Simulation summary

r²SCAN run on GaSc4YN6 (Cm, No. 8) finished: formation energy = -1.77 eV/atom